Calculated properties

Ag5Cl3IBr [No. 44]
functional: PET-OMAD-S (machine-learned potential)
remark: doubtful: the cell and its end members may not have kept one structure
mixing enthalpy with respect to Immm Ag5Cl3I2 and Immm Ag5Cl3Br2: 0.458 meV per atom